Relaxed structures from a DFT study of W on Si's site at the 90° Shockley partial in Si (Fd-3m)

They can include metastable forms and reference structures, such as a clean host or a free molecule. Learned potentials proposed many of the starting structures, and made any amorphous part.

The defect in the dipole's cell (Si575W, charge +1, net moment 1 μB), relaxed in r2SCAN:
576
Lattice="18.8433 -18.9121 -0.0004 21.0148 18.9121 -0.0003 0 0 15.3992" pbc="T T T"
Si 16.459 -12.986 0.047
Si 23.084 -12.993 0.045
Si 18.674 -12.203 0.04
Si 25.258 -12.16 0.038
Si 11.943 -9.827 0.032
Si 18.637 -9.844 -0.001
Si 14.178 -9.034 -0.001
Si 9.704 -5.785 0.048
Si 30.758 5.843 0.04
Si 32.979 6.696 0.047
Si 26.264 9.046 0.002
Si 28.498 9.859 0.033
Si 15.159 12.182 0.029
Si 21.752 12.21 0.037
Si 17.334 13.008 0.037
Si 23.968 12.995 0.048
Si 21.008 -16.152 0.101
Si 16.559 -15.346 0.088
Si 7.474 -6.654 0.052
Si 9.692 -3.369 0.068
Si 31.695 -2.781 0.09
Si 5.061 -2.749 0.108
Si 35.362 2.766 0.098
Si 8.649 2.897 0.128
Si 30.806 3.453 0.056
Si 4.341 3.566 0.102
Si 17.227 15.361 0.089
Si 23.865 15.356 0.091
Si 19.407 16.164 0.096
Si 37.932 -0.39 0.188
Si 2.476 0.401 0.191
Si 35.671 0.407 0.238
Si 31.216 -0.451 0.277
Si 4.734 -0.393 0.26
Si 9.089 0.618 0.534
Si 11.361 0.63 1.423
W 27.089 -0.994 1.566
Si 15.747 -0.393 1.691
Si 24.638 0.392 1.719
Si 19.868 -3.554 1.831
Si 26.399 -3.583 1.847
Si 13.145 -3.47 1.824
Si 22.099 -2.759 1.832
Si 28.688 -2.82 1.823
Si 15.446 -2.738 1.82
Si 22.383 -0.417 1.769
Si 18.011 0.398 1.754
Si 18.292 2.747 1.815
Si 25.018 2.732 1.825
Si 11.779 2.912 1.783
Si 27.338 3.444 1.807
Si 13.994 3.598 1.801
Si 20.53 3.551 1.828
Si 14.056 5.937 1.841
Si 15.293 -9.836 1.93
Si 21.949 -9.842 1.921
Si 28.522 -9.798 1.865
Si 17.524 -9.058 1.919
Si 24.152 -9.04 1.912
Si 30.733 -6.786 1.856
Si 17.549 -6.696 1.877
Si 24.165 -6.688 1.875
Si 19.78 -5.912 1.871
Si 26.392 -5.946 1.858
Si 32.893 -5.937 1.942
Si 13.084 -5.85 1.88
Si 27.36 5.836 1.877
Si 20.638 5.91 1.866
Si 16.26 6.709 1.863
Si 22.872 6.696 1.876
Si 9.688 6.797 1.86
Si 16.279 9.055 1.901
Si 22.903 9.06 1.916
Si 11.904 9.81 1.863
Si 25.135 9.84 1.929
Si 18.476 9.857 1.914
Si 17.696 -16.14 2.021
Si 19.894 -15.349 2.018
Si 13.097 -13.007 1.98
Si 19.789 -12.992 1.972
Si 15.323 -12.206 1.967
Si 21.989 -12.199 1.965
Si 10.818 -9.019 1.959
Si 10.826 -6.615 1.961
Si 6.316 -5.886 1.982
Si 32.804 -3.592 1.99
Si 6.24 -3.514 2.02
Si 34.955 -2.747 2.013
Si 8.462 -2.648 2.029
Si 31.969 2.689 2.017
Si 5.439 2.767 2.037
Si 34.192 3.534 2.016
Si 7.569 3.658 2.041
Si 7.51 5.99 1.969
Si 29.61 6.635 1.954
Si 29.613 9.039 1.959
Si 18.436 12.212 1.955
Si 25.106 12.213 1.967
Si 20.635 13.002 1.967
Si 20.524 15.359 2.012
Si 22.723 16.15 2.023
Si 1.403 -0.402 2.109
Si 34.515 -0.411 2.143
Si 39.008 0.41 2.102
Si 5.803 0.42 2.209
Si 32.183 0.323 2.262
Si 8.084 -0.311 2.393
Si 12.376 -0.302 3.418
Si 28.022 0.29 3.424
Si 14.671 0.409 3.591
Si 29.641 -3.75 3.748
Si 12.022 -2.643 3.741
Si 25.614 -0.497 3.655
Si 19.078 -0.401 3.688
Si 21.335 0.412 3.698
Si 15.002 2.752 3.718
Si 21.623 2.762 3.747
Si 17.225 3.543 3.743
Si 23.89 3.544 3.745
Si 10.777 3.759 3.734
Si 18.629 -9.852 3.849
Si 25.226 -9.83 3.842
Si 20.843 -9.067 3.842
Si 27.424 -9.059 3.793
Si 14.193 -6.665 3.81
Si 20.859 -6.714 3.802
Si 27.434 -6.736 3.794
Si 29.648 -6.057 3.775
Si 16.447 -5.902 3.798
Si 23.072 -5.931 3.799
Si 23.113 -3.588 3.769
Si 16.541 -3.539 3.753
Si 18.801 -2.752 3.756
Si 25.321 -2.825 3.775
Si 28.404 2.649 3.754
Si 17.327 5.9 3.782
Si 23.985 5.908 3.794
Si 10.783 6.064 3.773
Si 13.002 6.742 3.77
Si 19.543 6.7 3.795
Si 26.242 6.663 3.805
Si 26.262 9.048 3.848
Si 13.002 9.063 3.789
Si 19.572 9.06 3.833
Si 21.788 9.848 3.845
Si 15.193 9.855 3.824
Si 16.554 -15.352 3.938
Si 16.454 -12.992 3.897
Si 23.084 -12.995 3.896
Si 18.669 -12.21 3.891
Si 25.257 -12.164 3.888
Si 11.929 -9.844 3.883
Si 14.169 -9.046 3.85
Si 7.474 -6.653 3.902
Si 9.704 -5.784 3.898
Si 9.692 -3.369 3.918
Si 35.356 2.761 3.948
Si 30.734 3.39 3.91
Si 30.719 5.805 3.896
Si 32.952 6.669 3.899
Si 28.497 9.861 3.882
Si 15.153 12.195 3.862
Si 21.752 12.21 3.886
Si 17.332 13.01 3.882
Si 23.968 12.994 3.897
Si 17.219 15.363 3.93
Si 23.865 15.355 3.939
Si 19.4 16.164 3.938
Si 21.007 -16.154 3.951
Si 31.761 -2.858 3.962
Si 5.062 -2.749 3.957
Si 37.899 -0.394 4.011
Si 2.476 0.4 4.039
Si 35.619 0.396 4.049
Si 8.651 2.897 3.978
Si 4.341 3.564 3.952
Si 4.734 -0.394 4.109
Si 31.252 -0.584 4.311
Si 9.092 0.618 4.383
Si 28.995 -0.625 5.298
Si 11.363 0.631 5.274
Si 15.745 -0.393 5.542
Si 28.629 -2.91 5.644
Si 22.403 -0.393 5.613
Si 18.008 0.4 5.608
Si 24.661 0.426 5.609
Si 11.781 2.912 5.634
Si 28.523 -9.8 5.718
Si 30.739 -6.788 5.712
Si 17.551 -6.694 5.729
Si 24.153 -6.712 5.728
Si 13.082 -5.851 5.73
Si 19.783 -5.906 5.724
Si 26.357 -5.946 5.707
Si 26.42 -3.613 5.68
Si 13.143 -3.47 5.675
Si 19.877 -3.547 5.689
Si 15.443 -2.738 5.672
Si 22.109 -2.742 5.694
Si 18.293 2.748 5.664
Si 24.99 2.767 5.672
Si 27.291 3.486 5.689
Si 13.996 3.599 5.652
Si 20.532 3.551 5.677
Si 14.057 5.937 5.691
Si 20.637 5.911 5.715
Si 27.346 5.866 5.735
Si 16.261 6.712 5.71
Si 22.872 6.696 5.725
Si 9.688 6.796 5.71
Si 16.278 9.058 5.745
Si 11.905 9.808 5.714
Si 13.093 -13.012 5.829
Si 19.784 -12.999 5.821
Si 15.32 -12.208 5.816
Si 21.982 -12.207 5.815
Si 21.941 -9.854 5.771
Si 15.292 -9.838 5.78
Si 17.523 -9.057 5.769
Si 24.138 -9.053 5.763
Si 10.815 -9.02 5.809
Si 10.825 -6.616 5.811
Si 32.912 -5.969 5.803
Si 6.316 -5.886 5.832
Si 7.511 5.989 5.819
Si 29.602 6.636 5.81
Si 29.611 9.04 5.81
Si 22.902 9.06 5.766
Si 25.135 9.84 5.779
Si 18.477 9.857 5.762
Si 18.434 12.212 5.802
Si 25.106 12.213 5.816
Si 20.634 13.003 5.814
Si 17.692 -16.145 5.868
Si 19.891 -15.354 5.867
Si 32.846 -3.636 5.871
Si 6.24 -3.514 5.87
Si 34.977 -2.753 5.872
Si 8.462 -2.648 5.879
Si 1.39 -0.405 5.948
Si 38.987 0.403 5.933
Si 31.958 2.67 5.867
Si 5.44 2.766 5.886
Si 34.182 3.529 5.861
Si 7.57 3.657 5.89
Si 20.522 15.359 5.857
Si 22.722 16.147 5.869
Si 34.584 -0.409 6.019
Si 5.805 0.42 6.057
Si 8.085 -0.311 6.242
Si 32.293 0.324 6.179
Si 12.377 -0.301 7.27
Si 28.049 0.322 7.311
Si 14.673 0.41 7.444
Si 19.084 -0.4 7.538
Si 25.768 -0.41 7.471
Si 27.421 -9.059 7.645
Si 27.424 -6.741 7.631
Si 29.64 -6.056 7.623
Si 16.448 -5.901 7.648
Si 23.091 -5.895 7.645
Si 29.642 -3.752 7.59
Si 16.542 -3.538 7.605
Si 23.193 -3.539 7.61
Si 18.8 -2.75 7.609
Si 25.413 -2.749 7.587
Si 12.022 -2.642 7.592
Si 21.342 0.412 7.553
Si 28.41 2.662 7.606
Si 15.005 2.754 7.569
Si 21.617 2.762 7.601
Si 17.228 3.545 7.594
Si 23.879 3.547 7.61
Si 10.776 3.758 7.584
Si 17.328 5.904 7.632
Si 23.979 5.911 7.648
Si 10.783 6.063 7.624
Si 13.001 6.741 7.621
Si 19.545 6.699 7.646
Si 13.003 9.061 7.641
Si 16.457 -12.988 7.746
Si 23.084 -12.997 7.745
Si 18.672 -12.204 7.74
Si 25.256 -12.166 7.738
Si 11.93 -9.844 7.732
Si 18.636 -9.844 7.699
Si 25.225 -9.834 7.691
Si 20.851 -9.054 7.69
Si 14.169 -9.045 7.7
Si 14.194 -6.665 7.66
Si 20.878 -6.696 7.652
Si 9.703 -5.784 7.748
Si 30.723 5.804 7.745
Si 26.233 6.675 7.667
Si 32.954 6.67 7.749
Si 19.572 9.058 7.684
Si 26.258 9.056 7.703
Si 15.199 9.84 7.678
Si 21.789 9.847 7.697
Si 28.496 9.862 7.734
Si 15.167 12.173 7.722
Si 21.751 12.208 7.735
Si 17.339 13.004 7.735
Si 23.968 12.989 7.748
Si 21.008 -16.155 7.798
Si 16.557 -15.348 7.785
Si 7.473 -6.652 7.752
Si 9.692 -3.368 7.769
Si 31.769 -2.883 7.811
Si 5.059 -2.751 7.806
Si 35.359 2.762 7.795
Si 8.65 2.896 7.828
Si 30.739 3.389 7.763
Si 4.341 3.563 7.8
Si 17.236 15.357 7.787
Si 23.863 15.352 7.789
Si 19.413 16.161 7.792
Si 37.93 -0.394 7.872
Si 2.473 0.398 7.878
Si 35.668 0.402 7.92
Si 4.732 -0.395 7.953
Si 31.325 -0.605 8.195
Si 9.09 0.618 8.234
Si 11.361 0.632 9.124
Si 29.078 -0.621 9.155
Si 15.751 -0.393 9.394
Si 24.688 0.408 9.409
Si 26.367 -5.931 9.547
Si 26.434 -3.594 9.51
Si 13.145 -3.469 9.526
Si 19.894 -3.542 9.532
Si 28.646 -2.9 9.491
Si 15.446 -2.737 9.523
Si 22.129 -2.737 9.527
Si 22.426 -0.39 9.466
Si 18.016 0.4 9.46
Si 18.295 2.749 9.518
Si 24.992 2.752 9.526
Si 11.78 2.913 9.484
Si 20.535 3.549 9.535
Si 27.29 3.485 9.542
Si 13.995 3.6 9.502
Si 14.056 5.939 9.543
Si 15.296 -9.835 9.629
Si 21.946 -9.848 9.619
Si 28.522 -9.801 9.567
Si 17.527 -9.053 9.618
Si 24.142 -9.044 9.61
Si 30.737 -6.787 9.559
Si 17.556 -6.691 9.577
Si 24.163 -6.7 9.57
Si 19.788 -5.901 9.571
Si 13.084 -5.85 9.58
Si 20.639 5.909 9.569
Si 27.349 5.863 9.588
Si 16.261 6.71 9.564
Si 22.874 6.694 9.583
Si 9.687 6.795 9.561
Si 16.28 9.055 9.603
Si 22.902 9.059 9.619
Si 11.904 9.809 9.564
Si 25.137 9.833 9.64
Si 18.478 9.854 9.614
Si 17.7 -16.141 9.715
Si 19.896 -15.35 9.714
Si 13.098 -13.009 9.677
Si 19.789 -12.995 9.669
Si 15.324 -12.205 9.665
Si 21.986 -12.202 9.663
Si 10.816 -9.019 9.658
Si 10.826 -6.615 9.661
Si 32.916 -5.982 9.653
Si 6.314 -5.886 9.683
Si 32.857 -3.653 9.717
Si 6.238 -3.514 9.72
Si 34.984 -2.756 9.721
Si 8.46 -2.648 9.729
Si 31.971 2.666 9.716
Si 5.438 2.766 9.736
Si 34.19 3.532 9.709
Si 7.568 3.656 9.741
Si 7.51 5.987 9.669
Si 29.604 6.637 9.659
Si 29.612 9.04 9.659
Si 18.438 12.208 9.655
Si 25.106 12.208 9.672
Si 20.637 13 9.667
Si 20.525 15.356 9.713
Si 22.724 16.147 9.722
Si 1.41 -0.403 9.798
Si 39.021 0.41 9.784
Si 34.622 -0.407 9.878
Si 5.797 0.418 9.906
Si 32.343 0.324 10.048
Si 8.08 -0.311 10.091
Si 12.375 -0.302 11.118
Si 28.101 0.317 11.178
Si 25.806 -0.41 11.282
Si 14.671 0.41 11.291
Si 29.652 -3.744 11.44
Si 23.201 -3.534 11.45
Si 25.421 -2.743 11.421
Si 12.02 -2.642 11.44
Si 19.095 -0.399 11.393
Si 21.358 0.408 11.4
Si 15.002 2.753 11.418
Si 17.226 3.544 11.444
Si 10.775 3.76 11.435
Si 18.641 -9.84 11.547
Si 25.226 -9.829 11.538
Si 27.421 -9.052 11.493
Si 14.173 -9.041 11.549
Si 20.855 -9.049 11.538
Si 14.198 -6.661 11.509
Si 20.883 -6.691 11.498
Si 27.427 -6.732 11.474
Si 29.642 -6.048 11.472
Si 16.453 -5.898 11.497
Si 23.097 -5.89 11.488
Si 16.551 -3.536 11.453
Si 18.814 -2.749 11.454
Si 28.428 2.658 11.452
Si 21.63 2.759 11.458
Si 23.898 3.542 11.466
Si 17.327 5.901 11.484
Si 23.988 5.905 11.505
Si 10.781 6.066 11.475
Si 26.251 6.642 11.538
Si 13 6.745 11.473
Si 19.544 6.699 11.498
Si 13 9.067 11.493
Si 19.572 9.058 11.536
Si 15.196 9.844 11.534
Si 21.789 9.846 11.549
Si 21.006 -16.154 11.649
Si 16.569 -15.341 11.633
Si 16.465 -12.982 11.594
Si 23.084 -12.995 11.595
Si 18.678 -12.199 11.588
Si 25.256 -12.163 11.587
Si 11.934 -9.84 11.581
Si 7.472 -6.653 11.602
Si 9.703 -5.784 11.597
Si 9.69 -3.368 11.617
Si 31.783 -2.886 11.649
Si 35.376 2.769 11.641
Si 30.752 3.398 11.607
Si 30.731 5.809 11.592
Si 32.96 6.676 11.597
Si 26.266 9.034 11.564
Si 28.497 9.86 11.584
Si 15.163 12.18 11.581
Si 21.751 12.208 11.588
Si 17.339 13.002 11.586
Si 23.967 12.994 11.599
Si 17.228 15.352 11.642
Si 23.864 15.355 11.641
Si 19.408 16.16 11.646
Si 5.061 -2.749 11.658
Si 37.964 -0.391 11.715
Si 2.472 0.4 11.738
Si 8.65 2.897 11.678
Si 4.34 3.565 11.651
Si 4.731 -0.393 11.809
Si 35.724 0.414 11.757
Si 31.352 -0.609 12.032
Si 9.088 0.618 12.083
Si 11.36 0.63 12.973
Si 29.131 -0.59 13.052
Si 15.746 -0.393 13.24
Si 24.708 0.429 13.195
Si 26.439 -3.583 13.345
Si 28.643 -2.87 13.327
Si 22.438 -0.396 13.323
Si 18.009 0.399 13.304
Si 11.779 2.911 13.333
Si 28.52 -9.792 13.417
Si 30.734 -6.775 13.41
Si 17.561 -6.688 13.427
Si 24.163 -6.698 13.416
Si 19.794 -5.901 13.419
Si 26.366 -5.922 13.39
Si 13.083 -5.849 13.428
Si 13.144 -3.469 13.372
Si 19.901 -3.542 13.383
Si 15.444 -2.738 13.368
Si 22.144 -2.742 13.376
Si 18.293 2.747 13.366
Si 25.026 2.758 13.391
Si 27.357 3.394 13.444
Si 20.533 3.548 13.382
Si 13.994 3.599 13.351
Si 14.056 5.937 13.391
Si 20.638 5.908 13.419
Si 16.26 6.709 13.414
Si 22.874 6.691 13.432
Si 9.686 6.802 13.412
Si 11.902 9.819 13.417
Si 13.111 -12.995 13.525
Si 19.788 -12.994 13.52
Si 15.334 -12.196 13.513
Si 21.985 -12.201 13.513
Si 15.301 -9.827 13.478
Si 21.947 -9.847 13.468
Si 10.818 -9.019 13.507
Si 17.532 -9.049 13.467
Si 24.143 -9.041 13.457
Si 10.825 -6.615 13.509
Si 32.909 -5.961 13.512
Si 6.316 -5.886 13.532
Si 27.375 5.804 13.464
Si 7.51 5.991 13.518
Si 29.612 6.636 13.51
Si 29.613 9.039 13.507
Si 16.28 9.055 13.454
Si 22.903 9.057 13.47
Si 25.135 9.839 13.484
Si 18.477 9.856 13.465
Si 18.436 12.211 13.508
Si 25.106 12.213 13.518
Si 20.635 13.003 13.518
Si 17.696 -16.141 13.569
Si 19.894 -15.35 13.567
Si 32.819 -3.628 13.589
Si 6.239 -3.514 13.57
Si 34.966 -2.757 13.575
Si 8.461 -2.648 13.579
Si 32.001 2.693 13.551
Si 5.439 2.768 13.586
Si 34.21 3.549 13.552
Si 7.568 3.659 13.59
Si 20.525 15.36 13.564
Si 22.724 16.15 13.573
Si 1.403 -0.401 13.659
Si 34.68 -0.4 13.696
Si 39.007 0.409 13.652
Si 5.801 0.421 13.758
Si 32.443 0.36 13.828
Si 8.082 -0.31 13.942
Si 12.375 -0.302 14.968
Si 25.681 -0.439 15.106
Si 14.671 0.409 15.14
Si 19.085 -0.4 15.234
Si 21.345 0.407 15.241
Si 27.42 -9.046 15.348
Si 27.429 -6.72 15.315
Si 29.643 -6.034 15.328
Si 16.452 -5.897 15.345
Si 23.094 -5.909 15.341
Si 29.59 -3.726 15.292
Si 23.168 -3.559 15.321
Si 16.545 -3.535 15.299
Si 25.396 -2.791 15.272
Si 18.805 -2.75 15.297
Si 12.022 -2.643 15.29
Si 15.002 2.752 15.267
Si 21.624 2.757 15.303
Si 17.225 3.543 15.293
Si 23.892 3.532 15.314
Si 10.775 3.759 15.284
Si 17.327 5.901 15.333
Si 10.782 6.064 15.322
Si 13 6.742 15.32
Si 19.543 6.7 15.346
Si 13.002 9.063 15.339
Si 25.226 -9.825 15.387
Si 20.853 -9.056 15.389
Si 14.199 -6.657 15.358
Si 20.875 -6.7 15.351
Si 28.864 0.145 15.37
Si 28.582 2.561 15.351
Si 23.987 5.9 15.352
Si 26.244 6.659 15.365
Si 19.572 9.059 15.385
Si 15.195 9.846 15.382
Si 21.788 9.849 15.396
